Simulation summary

compound  space group  case  theory  d$_{min}$(Y–O), q = 0 [Å]  off-center displacement of Y (charge state 0) [Å]  d$_{min}$(Y–O), q = -1 [Å]  off-center displacement of Y (charge state -1) [Å]
HfSiO$_4$  I4$_1$/amd, tetragonal  Y substitutional on Hf (YHf)  r2SCAN meta-GGA  2.15  0.09  2.22  0.00